DFT results

## CaAl2C2 (calcium aluminum carbide) (space group P-3m1, no. 164), (0001) face
r²SCAN results
surface energy: 1.66 J/m²